First-principles data

Within transition-state theory on PBEsol, a lone Co adatom at a step of Nb(110) whose edge runs along a close-packed row (remark: the same calculation in r2SCAN+rVV10 missed its lab check on barriers; functionals disagree on its spin) is found to have a rate per path of hopping along the step's foot (25 °C) of 140000 s⁻¹, a rate per path of hopping along the step's foot (100 °C) of 4e+06 s⁻¹, a rate per path of hopping along the step's foot (250 °C) of 1.8e+08 s⁻¹ and a rate per path of hopping along the step's foot (400 °C) of 1.5e+09 s⁻¹. Within transition-state theory on PBEsol with r2SCAN+rVV10's prefactor, the Zn monomer at an A step (square microfacet) on Ir(111) (remark: the same calculation in r2SCAN+rVV10 missed its lab check on barriers) is found to have a rate per path of hopping along the step's foot (25 °C) of 110 s⁻¹, a rate per path of hopping along the step's foot (100 °C) of 16000 s⁻¹, a rate per path of hopping along the step's foot (250 °C) of 4.4e+06 s⁻¹ and a rate per path of hopping along the step's foot (400 °C) of 1e+08 s⁻¹. Within transition-state theory on RPBE with PBEsol's prefactor, an isolated Ir adatom at the B-type step (triangular microfacet) on Zr(0001) (remark: the same calculation in r2SCAN+rVV10 missed its lab check on barriers; the program warned about an electronic state; the slab's magnetism may be an artefact; only a scale, as the barrier is under 3 kT) is found to have a rate per path of hopping along the step's foot (250 °C) of 1.3e+11 s⁻¹ and a rate per path of hopping along the step's foot (400 °C) of 2.3e+11 s⁻¹. a single Rh adatom at an A step (with a square microfacet) of Os(0001) was studied in transition-state theory on PBEsol with r2SCAN+rVV10's prefactor (remark: the same calculation in r2SCAN+rVV10 missed its lab check on barriers), where its rate per path of hopping along the step's foot (25 °C) equals 7.8e-08 s⁻¹, its rate per path of hopping along the step's foot (100 °C) equals 0.00077 s⁻¹, its rate per path of hopping along the step's foot (250 °C) equals 28 s⁻¹ and its rate per path of hopping along the step's foot (400 °C) equals 9400 s⁻¹.